Calculated properties

## CsKH6SnO6 (space group R3)
DFT-PBE results
electron effective mass: 0.44 m_0

## BiSb3I12 (space group R3)
AM05 results
electron effective mass: 0.76 m_0

## HfTiGeSiO8 (space group Pm)
DFT-PBEsol results
electron effective mass: 0.95 m_0

## Se5S (space group C2)
PBE+D3(BJ) results
electron effective mass: 0.15 m_0